First-principles data

amorphous InGaZnO4 of low density (5.24 g/cm³), Zn atom (neighbours O at 1.93, 2.03 and 2.05 Å; H at 1.69 Å; nearest metal Zn at 3.06 Å; 1.69 Å from the defect) at interstitial H (charge -1; as H on metal; nearest metals Zn at 1.7 Å, Zn at 1.8 Å, In at 3.1 Å, In at 3.4 Å and Zn at 3.7 Å) by HSE06 ΔSCF on r2SCAN geometries (remark: not checked against measurements; a learned potential made the glass; the structure isn't a minimum in HSE06; usually not the lowest form at this charge; includes a lasting rearrangement of the glass; without the cell's charged background, about 0.2 eV higher per unit of positive charge) => EB(Zn 2p) − ⟨EB(Zn 2p, defect-free film)⟩ 0.35 eV